Computed values

Compound & System & Functional & Remark & Result \\
\hline
Ge vacancy near the SiO2/Ge(001) interface & 7.7 Å into Ge from interface 1, 4-fold Ge-coordinated site & HSE06 & one site in one model; one charge is only metastable; not converged with the cell's size; this method missed its lab check & energy level above the valence band of germanium for a vertical change of charge state from -3 to -4 1.10 eV; reorganisation energy released in charge state -4 after vertical charge transition from -3 0.15 eV; energy level above the valence band of germanium for a vertical change of charge state from -4 to -3 0.88 eV; reorganisation energy released in charge state -3 after vertical charge transition from -4 0.07 eV; configuration coordinate displacement ΔQ for the -3/-4 transition 2.5 amu^½ Å \\
Ge vacancy near the HfO2/Ge(001) interface & 0.5 Å into the Ge from interface 1, the upper (001) face of Ge against HfO2, at a site bonded to 2 Ge + 2 O & HSE06 & one site in one model; includes a wider rearrangement of the stack; this method missed its lab check; includes rebonding & energy level above the valence band of germanium for a vertical change of charge state from -1 to 0 0.68 eV; configuration coordinate displacement ΔQ for the 0/-1 transition 13.6 amu^½ Å \\